DFT results

gaseous SiH3(dmae), name: (2-dimethylaminoethoxy)silane by binary-encounter-Bethe (BEB) theory on Hartree-Fock orbitals with an ωB97M-V threshold (remark: not checked against measurements) -> Maxwellian electron-impact ionization rate coefficient at T<sub>e</sub> = 2 eV 3.7e-16 m³/s, Maxwellian electron-impact ionization rate coefficient at T<sub>e</sub> = 3 eV 2.9e-15 m³/s, Maxwellian electron-impact ionization rate coefficient at T<sub>e</sub> = 5 eV 2e-14 m³/s, Maxwellian electron-impact ionization rate coefficient at T<sub>e</sub> = 10 eV 1.1e-13 m³/s
N<sub>2</sub> interstitial in amorphous InGaZnO<sub>4</sub> with a low mass density of 5.24 g cm⁻³, void-adjacent site where it sits as molecular N<sub>2</sub> in charge state 0, neither N bonded to a metal, E<sub>F</sub> at the CBM, relative to N<sub>2</sub> gas by HSE06 (relaxed in HSE06) (remark: a learned potential made the glass; not checked against measurements; without dispersion; one site in one model) -> defect formation energy E^f[X^q] for q = 0 0.43 eV
amorphous Si3N4 with 4.3 NH2 and 4.3 NH per nm², reaction Mo(CO)6 → Mo(CO)5* + CO at a full inhibitor layer of butanoic acid (bound by nPrCOOH + NH2* → C4H7O2* + NH3; 4.3 per nm²), 1.16 nm² cell by ωB97M-V//r²SCAN+rVV10 (remark: not checked against measurements; its edge-sharing tetrahedra may be unusually reactive; one patch of a glass that a learned potential made; the slab has a lower form) -> transition-state energy relative to the separated reactants 1.72 eV, barrier height measured from the adsorbed state 2.31 eV, transition-state destabilization by the inhibitor (positive if raised), inhibited minus uninhibited surface at their respective best sites 1.16 eV, ΔE<sub>r</sub> for forming the adsorbed products from the non-interacting reactants 1.67 eV, reaction energy to the fully separated products, referenced to the separated reactants 1.48 eV
free-standing (101)-cut membrane of rutile-structured TiO<sub>2</sub> (P42/mnm) comprising 3 cationic layers, adsorbate-free by HSE06 on r²SCAN+rVV10 geometries (remark: not checked against measurements; the k-mesh can miss a band edge) -> mean electron affinity χ of the two faces, referenced to the bulk conduction band minimum 4.22 eV
cubic rhodium ditelluride (Pa-3), r2SCAN-optimized geometry by HSE -> ⟨v<sub>F</sub>⟩ 5.58 ×10⁵ m/s
BHN(CH<sub>3</sub>)<sub>2</sub>(ads) → BN(CH<sub>3</sub>)<sub>2</sub>(ads) + H(ads) on the W(110) surface by optB88-vdW//rev-vdW-DF2 (remark: the same calculation in rev-vdW-DF2 missed its lab check) -> transition-state energy relative to the adsorbed reactant 0.41 eV
H-Si(111) surface with each top Si atom singly terminated, etch step (*Si)SiHCl2 + H2O(g) → *SiH + SiHCl2(OH)(g) (H2O breaking the last Si-Si back bond), cell area 1.15 nm² by transition-state theory on HSE06-D3(BJ)//r²SCAN+rVV10 (remark: r2SCAN+rVV10 missed its lab check on barriers) -> base-10 logarithm of the reaction rate in s⁻¹ per unoccupied site, starting from the gaseous reactant at 1 Torr and 25 °C -20.1, base-10 logarithm of the reaction rate in s⁻¹ per unoccupied site, starting from the gaseous reactant at 1 Torr and 250 °C -10.5, base-10 logarithm of the reaction rate in s⁻¹ per unoccupied site, starting from the gaseous reactant at 1 Torr and 600 °C -5.2, log10(k/s⁻¹) for barrier crossing from the adsorbed state at 25 °C -14.4, log10(k/s⁻¹) for barrier crossing from the adsorbed state at 250 °C -3.8
amorphous indium zinc oxide with an atomic In:Zn ratio of 2:1, O atom (of a hydroxyl; neighbours Zn at 2.02 Å (which has 4 O), Zn at 2.13 Å (5 O), In at 2.24 Å (6 O); H at 0.982 Å; 0.98 Å from the defect) at interstitial H (charge +1; as a hydroxyl; nearest metals Zn at 2.3 Å, In at 2.6 Å, In at 2.6 Å, Zn at 2.6 Å and In at 2.9 Å) by HSE06 ΔSCF on r²SCAN geometries (remark: a learned potential made the glass; without the cell's charged background, about 0.2 eV higher per unit of positive charge) -> O 1s XPS binding energy shift vs. the mean over O atoms in the defect-free film 1.66 eV
single Co adatom on the adsorbate-free Ti-terminated TiN(111) face, prior to any reaction with the substrate by r²SCAN+rVV10 (remark: this method missed its lab check; the slab's magnetism may be an artefact) -> E<sub>b</sub> = E<sub>slab</sub> + E<sub>atom</sub> − E<sub>slab</sub>+atom 4.17 eV
an isolated pair of neutral H and Ca atoms, lowest electronic state found, relative to the separate atoms by scalar-relativistic CCSD(T) (remark: not checked against measurements) -> potential energy of interaction with the atoms 0.6 Å apart 42.95 eV, potential energy of interaction with the atoms 0.7 Å apart 27.19 eV, potential energy of interaction with the atoms 0.9 Å apart 12.09 eV, potential energy of interaction with the atoms 1 Å apart 8.156 eV, potential energy of interaction with the atoms 1.1 Å apart 5.326 eV, potential energy of interaction with the atoms 1.2 Å apart 3.224 eV
gas-phase reaction Fe(iPrCp)2 → Fe(iPrCp) + iPrCp by a collision-limit estimate on ωB97M(2)//PBE0-D3(BJ) (remark: not checked against measurements; far from the other functionals; a ground state's spin is unsure) -> log10 of an upper bound on the high-pressure rate constant in s⁻¹ at 200 °C -45.9, log10 of an upper bound on the high-pressure rate constant in s⁻¹ at 300 °C -33.7, log10 of an upper bound on the high-pressure rate constant in s⁻¹ at 400 °C -25.2
gaseous ZnMe(nPr), name: methyl(propyl)zinc by ωB97M-V//ωB97X-D3(BJ) -> ΔE<sub>relax</sub> (cation, neutral geometry → cation geometry) -0.51 eV
Al(C<sub>2</sub>H<sub>5</sub>)<sub>3</sub> adsorbate on the Al termination of θ-CuAl<sub>2</sub>(001) with an existing adlayer of 4.1 C<sub>2</sub>H<sub>5</sub> per nm², supercell area of 1.46 nm² by RPBE//rev-vdW-DF2 (remark: the same calculation in rev-vdW-DF2 missed its lab check on clean surfaces; the surface itself rearranges) -> adsorption energy (negative values indicate binding) 0.60 eV
Y,Ge-codoped t-Hf<sub>0.5</sub>Zr<sub>0.5</sub>O<sub>2</sub> (P42/nmc) with 6.25% Y and 3.12% Ge on the cation sublattice and 1.56% of O sites vacant for charge compensation, fully relaxed Zr<sub>15</sub>Hf<sub>14</sub>Y<sub>2</sub>GeO<sub>63</sub> supercell, one special quasi-random structure by DFT-LDA (remark: the same calculation in r2SCAN+rVV10 missed its lab check) -> mean static k value at fixed strain 33.3, lowest principal low-frequency permittivity at constant strain, electronic plus ionic 22.8, middle eigenvalue of the static dielectric tensor at fixed strain 35.8, highest principal static relative permittivity at constant strain 41.3
monoclinic gallium oxide, point defect Cl<sub>i</sub> by HSE (remark: a lower state may be missing; this method missed its lab check) -> maximum stable charge state 1 e, lowest stable net charge -1 e
S adatom on Cu(111) by RPBE (remark: not checked against measurements) -> E<sub>ads</sub> (vs. isolated atom, negative = bound) -3.938 eV
stack of HfO<sub>2</sub> (monoclinic, (010) orientation) between TiN(001) electrodes with its oxygen content raised by 7.5 atoms/nm², Hf atom (bonded to 6 O at 1.96 to 2.23 Å; 3.0 Å into the monoclinic HfO2(010) from the electrode's outer plane) in a stack by PBEsol ΔSCF on r²SCAN geometries (remark: atoms' shifts narrowly missed their lab check; one small model of the interface; the oxide's binding energies are probably too high) -> Hf 4f XPS binding energy difference (solid vs. Fermi level minus gas-phase HfF<sub>4</sub> vs. vacuum level) -8.96 eV
hexagonal pentatitanium trisilicide (P6<sub>3</sub>/mcm) by PBEsol on rescaled r²SCAN geometries -> formation energy from the elements -0.83 eV per atom; vs measured: formation enthalpy = -580 kJ/mol (298 K)
HCl adsorbed on hydroxylated MgO(111), with 13.1 bridging OH per nm², coverage 1.09 per nm², intact by rev-vdW-DF2//r²SCAN+rVV10 (remark: not checked against measurements; at best metastable, as a reacted form is lower in r2SCAN+rVV10) -> E<sub>ads</sub> (negative for stable adsorption) -0.13 eV
SiGe (F-43m) with a substitutional bismuth concentration of 1.5×10²¹ cm⁻³ (6.25% of the germanium sublattice), ordered alloy, periodically repeated neutral dopants, lattice constants fixed at the undoped r2SCAN values, no SOC by TASK on r²SCAN geometries (remark: not checked against measurements) -> number of conduction electrons per impurity atom 1
amorphous In-Ga-Zn oxide (In:Ga:Zn = 1:3:2), O atom (bonded to 2 Ga and 1 Zn at 1.92 to 2.00 Å), defect-free, quenched sample 2 by LAK on r²SCAN geometries (remark: such values missed their lab check; a learned potential made the glass) -> ¹⁷O QCC (C_Q) 3.61 MHz
the reaction Ta(NH)Cl4* → Ta(NH)Cl3* + Cl* on N-terminated ε-TaN(10-11) by rev-vdW-DF2 (remark: this method missed its lab check; a bond is so stretched that an adsorbate may be little more than its pieces; the path may not begin at the reactant's pose) -> transition-state energy relative to the adsorbed reactant 0.05 eV
α-quartz SiO2(0001) with 9.7 geminal silanols per nm², etch step (*O)Si(OH)3 + H2O(g) + H2O(g) → *OH + H2O(g) + Si(OH)4(g) (H2O breaking the last Si-O back bond, with a second H2O as the proton's relay; once the site has reacted with 1 H2O), 1.44 nm² cell by RPBE//r²SCAN+rVV10 (remark: not checked against measurements; a better way to the gas may need less) -> energy change on desorption of both gaseous product molecules 0.72 eV
w-GaN with mutually compensating cation and nitrogen vacancies (4.17% and 4.17% of the respective sublattices), relaxed lattice, Ga<sub>46</sub>N<sub>46</sub> simulation cell by GGA-PBEsol (remark: the same calculation in r2SCAN+rVV10 missed its lab check) -> high-frequency dielectric constant perpendicular to the c axis 6.15, ε<sub>∞</sub>,∥ 6.18
gaseous HNEt2⁺, doublet, cation of: diethylamine by ωB97X-D3(BJ) -> unpaired spin population on the NH group from Hirshfeld analysis 0.70
AlN(0001) with three NH<sub>2</sub> and one NH<sub>3</sub> per four surface Al atoms, butanal adsorbed, surface cell area 1.00 nm² by transition-state theory on ωB97M-V//r²SCAN+rVV10 (remark: not checked against measurements; a lower, reacted state exists; the polar slab has an unscreened field) -> activation energy for molecular desorption from the Arrhenius equation at 250 °C 0.44 eV, log10 k<sub>des</sub> (k<sub>des</sub> in s⁻¹) for desorption of the intact molecule at 150 °C 11.2, log10 k<sub>des</sub> (k<sub>des</sub> in s⁻¹) for desorption of the intact molecule at 250 °C 12.2, log10 k<sub>des</sub> (k<sub>des</sub> in s⁻¹) for desorption of the intact molecule at 350 °C 12.9
gaseous Sn(C8H21N2Si2)2 (C8H21N2Si2 has SMILES CC(=N[Si](C)(C)C)[N-][Si](C)(C)C), from the crystal with space group Pbcn, 4 formula units per primitive cell by rev-vdW-DF2 -> permanent dipole moment 1.55 D, average Sn–N bond length 2.341 angstrom
gas-phase reaction Co(iPr-amd)2 + H2 → CoH(iPr-amd) + HiPr-amd, iPr-amd: N,N'-diisopropylacetamidinato by ωB97M-V//PBE0-D3(BJ) (remark: not checked against measurements; the saddle lies below the separated products; oxidative addition wasn't searched) -> one-step barrier height in enthalpy at 298 K with respect to the free reactants 72.9 kJ/mol, activation Gibbs energy ΔG‡ at 298 K and 1 bar for a single step, with separated reactants as the zero of energy 113 kJ/mol, activation Gibbs energy ΔG‡ at 500 K and 1 bar for a single step, with separated reactants as the zero of energy 141 kJ/mol, activation Gibbs energy ΔG‡ at 700 K and 1 bar for a single step, with separated reactants as the zero of energy 168 kJ/mol
a-In-Ga-Zn-O (In:Ga:Zn = 3:1:1) containing an O_i defect, site that forms a peroxide in charge state 0, with one O bonded to In at 2.19 and 2.24 Å and the other to Zn at 2.05 Å and In at 2.21 and 2.22 Å by r²SCAN (remark: a learned potential made the glass; not checked against measurements, and a related check on crystals missed; one site in one model) -> charge-state transition level (0/2−) referenced to the VBM 0.70 eV
F⁻-induced Si–O bond scission in the SiO<sub>2</sub> model cluster Si(OSiH<sub>3</sub>)F<sub>2</sub>-OSiH<sub>3</sub> in water, associative attack at 1 molar etchant, with 3 more water molecules included explicitly by ωB97M-V/SMD//B3LYP-D4 (remark: this method missed its lab check) -> gas-phase electronic energy term in the Gibbs free energy barrier ΔG‡ at 25 °C 106.6 kJ/mol, continuum solvation contribution to the Gibbs energy of activation at 25 °C -54.1 kJ/mol, contribution of the zero-point energy change to the free energy of activation at 25 °C -8.6 kJ/mol, ΔH<sub>therm</sub> contribution to ΔG‡(25 °C) -8.5 kJ/mol, entropic barrier −TΔS‡ at 25 °C 21.4 kJ/mol
tetragonal (P42/nmc) Hf0.5Zr0.5O2 with Mg on 6.25% of the cation sites and compensating vacancies on 3.12% of the O sites, stress-free, one quasi-random Hf15Zr15Mg2O62 cell by r²SCAN+rVV10 (remark: not checked against measurements; the tetragonal cell is distorted, and is tetragonal only on average) -> orientationally averaged ε<sub>∞</sub> 4.79
homogeneous gas reaction PtCl2(CO)2 + SiH2 → Pt(SiH2Cl)Cl(CO)2 (bond insertion) by ωB97X-D3(BJ) -> d(Pt-Cl) for the reacting bond of reactant 1 2.28 angstrom, Mayer bond order of the first reactant's reacting platinum–chlorine bond 0.81, atomic charge of Pt in the first reactant from Hirshfeld population analysis 0.33 e